Mo2SnP (molybdenum tin phosphide) (Pmn21) by PET-MAD-S 1.6 (machine-learned potential) => lowest optical phonon at the zone centre (negative if imaginary) 25.60 cm⁻¹
Zr2Te3SeCl4 (Cm), +3% shear, axes [100] and [010] by HSE06 => lowest optical phonon at the zone centre (negative if imaginary) 53.30 cm⁻¹
Al2MgO4 spinel (Fd-3m), biaxial ε∥ = -2%, (110) plane by PBEsol => lowest optical phonon at the zone centre (negative if imaginary) 248.3 cm⁻¹, mean lattice thermal conductivity at 300 K 39.53 W/(m K), mean lattice thermal conductivity at 300 K with a single isotope of each element 40.03 W/(m K) [experimental value: unstrained Al2MgO4 (spinel, Fd-3m): thermal conductivity = 14.6 W/(m K) (300 K)]
In2GaF5 (indium gallium fluoride) (I4mm), uniaxially strained by +2% along [110], zero transverse strain by rVV10 => lowest optical phonon at the zone centre (negative if imaginary) 29.16 cm⁻¹
Sc2AsSe (P63/mmc) by PBEsol => lowest optical phonon at the zone centre (negative if imaginary) 90.19 cm⁻¹, resistivity from phonons at 300 K (in the basal plane) 18.94 μΩ cm, resistivity from phonons at 300 K (along c) 65.79 μΩ cm, electron-phonon coupling constant λ 0.261, electrons' mean free path at 300 K 6.994 nm
SrBi2O4 (strontium bismuth oxide) (R-3m), uniaxial [11-20] strain of +3% by rVV10 => lowest optical phonon at the zone centre (negative if imaginary) 40.76 cm⁻¹
MgGa2SnO6 (magnesium gallium tin oxide) (P-3m1) by r²SCAN+D3(BJ) => lowest optical phonon at the zone centre (negative if imaginary) 54.83 cm⁻¹, mean lattice thermal conductivity at 300 K 22.88 W/(m K), lattice thermal conductivity across the c axis at 300 K 32.58 W/(m K), mean lattice thermal conductivity at 300 K with a single isotope of each element 23.75 W/(m K)
Al2In2NP3 (Pmm2), uniaxial [010] strain of +3% by GFN1-xTB (tight binding) => lowest optical phonon at the zone centre (negative if imaginary) 57.75 cm⁻¹
SrBaTe2O6 (R-3) by PBEsol => lowest optical phonon at the zone centre (negative if imaginary) 71.02 cm⁻¹, mean electronic relative permittivity 3.663, long-wavelength refractive index (mean over directions) 1.914, birefringence (extraordinary less ordinary index) -0.195
ScYOSe2 (P4/nmm) by PBEsol => lowest optical phonon at the zone centre (negative if imaginary) 21.33 cm⁻¹
MnRb2Cl4Br2 (I4/mmm), in the unit cell of K2MnCl4Br2 by HSE06 => lowest optical phonon at the zone centre (negative if imaginary) 32.52 cm⁻¹
tetragonal GeAs by r2SCAN => lowest optical phonon at the zone centre (negative if imaginary) 154.7 cm⁻¹, resistivity from phonons at 300 K (in the basal plane) 6.263 μΩ cm, resistivity from phonons at 300 K (along c) 59.98 μΩ cm, electron-phonon coupling constant λ 0.453, electrons' mean free path at 300 K 13.59 nm
GePbC3 (R-3m) by r²SCAN+rVV10 => lowest optical phonon at the zone centre (negative if imaginary) -80.96 cm⁻¹
MgSrAsH (P3m1) by LDA (remark: doubtful: it relaxed to a cell whose proportions differ from the given one's by over 8%) => lowest optical phonon at the zone centre (negative if imaginary) 35.48 cm⁻¹
MgHf4InC2 (magnesium hafnium indium carbide) (P-6m2) by PBEsol => lowest optical phonon at the zone centre (negative if imaginary) 36.41 cm⁻¹, resistivity from phonons at 300 K (in the basal plane) 14.51 μΩ cm, resistivity from phonons at 300 K (along c) 95.66 μΩ cm, electron-phonon coupling constant λ 0.276, electrons' mean free path at 300 K 9.205 nm
Mn-Fe-Ni-Ga compound MnFeNiGa (F-43m) by HSE06 (remark: doubtful) => lowest optical phonon at the zone centre (negative if imaginary) -206.0 cm⁻¹
Al3PAsSb (C222), uniaxial [010] strain of -3% by r2SCAN => lowest optical phonon at the zone centre (negative if imaginary) 80.64 cm⁻¹, mean lattice thermal conductivity at 300 K 30.34 W/(m K), mean lattice thermal conductivity at 300 K with a single isotope of each element 30.85 W/(m K)
Ti3HfSi2C6 (P3m1), biaxial ε∥ = -0.75%, (0001) plane by PBEsol => lowest optical phonon at the zone centre (negative if imaginary) 19.19 cm⁻¹
TiAs2O6Br2 (P-3) by HSE06+D3(BJ) (remark: doubtful: the cells may differ in a second way, such as a distortion that only some of them made, so their differences needn't come from the stated change) => lowest optical phonon at the zone centre (negative if imaginary) 47.80 cm⁻¹
Hf2CdZnMg2O8 (Imm2) by r2SCAN => lowest optical phonon at the zone centre (negative if imaginary) 76.50 cm⁻¹
Hf-Ti-Zn-Ga compound HfTiZnGa (I-4m2) by HSE06 => lowest optical phonon at the zone centre (negative if imaginary) 157.9 cm⁻¹
Ir-Co-Ni compound Ir2CoNi (C2/m), uniaxial [100] strain of -0.75% by MACE-MPA-0 (machine-learned potential) => lowest optical phonon at the zone centre (negative if imaginary) 111.0 cm⁻¹
InGa2Ge (Pmmm) by PBEsol => lowest optical phonon at the zone centre (negative if imaginary) 14.33 cm⁻¹
Mn-Co-Al compound MnCo2Al (Fm-3m) by AM05 => lowest optical phonon at the zone centre (negative if imaginary) 248.6 cm⁻¹
Sc2LaF3At6 (Cm) by rVV10 => lowest optical phonon at the zone centre (negative if imaginary) 44.20 cm⁻¹
Mg-Pt-Au compound Mg3Pt2Au (P4/mmm), biaxial ε∥ = +1.5%, (110) plane by HSE06 => lowest optical phonon at the zone centre (negative if imaginary) 53.36 cm⁻¹
Ca2OTe (P4/nmm) by PET-OMAD-S (machine-learned potential) => lowest optical phonon at the zone centre (negative if imaginary) 59.23 cm⁻¹
Cu2Rb2SeTe (P-6m2) by r2SCAN => lowest optical phonon at the zone centre (negative if imaginary) 29.62 cm⁻¹
Ga2SiS (I-42d), uniaxial [100] strain of -1% by r2SCAN => lowest optical phonon at the zone centre (negative if imaginary) 84.38 cm⁻¹, mean electronic relative permittivity 10.21, long-wavelength refractive index (mean over directions) 3.195
ScRuCo2C (scandium ruthenium cobalt carbide) (P4/mmm), +2% (001) biaxial strain, out-of-plane dimension fixed by HSE06 (remark: doubtful) => lowest optical phonon at the zone centre (negative if imaginary) 154.3 cm⁻¹
GeSi2 (Imma), uniaxial [010] strain of -0.5% by PBEsol => lowest optical phonon at the zone centre (negative if imaginary) 96.96 cm⁻¹, mean lattice thermal conductivity at 300 K 46.80 W/(m K), mean lattice thermal conductivity at 300 K with a single isotope of each element 51.78 W/(m K)
ordered Mg0.5Zn0.5S (P-4m2), biaxial ε∥ = +1%, (001) plane by PBEsol => lowest optical phonon at the zone centre (negative if imaginary) 101.5 cm⁻¹, mean electronic relative permittivity 5.052, long-wavelength refractive index (mean over directions) 2.248, birefringence (extraordinary less ordinary index) -0.044